Computed values

formula, method, remark, result
Pt(111)/Ca2Ga2O5(010) interface, r2SCAN+rVV10, this method failed a lab check: work of separation, ideal work of separation (W_sep) 1.52 J/m^2
"Ag(111) contact to Ca4As2O(001), fit 2", r2SCAN+rVV10 with HSE06 band edges, this method failed a lab check: a barrier's change between two metals on one substrate, electron Schottky barrier 0.632 eV; hole Schottky barrier 1.23 eV